Computed values

r²SCAN+rVV10 predicts that CuSeO3 (space group C2/m) has a conduction-band effective mass at 19° from the c axis of 2.1 m₀, an electron effective mass along [010] of 6.1 m₀ and an effective mass of conduction electrons along a direction inclined 19° to the reciprocal lattice vector a* of 11 m₀.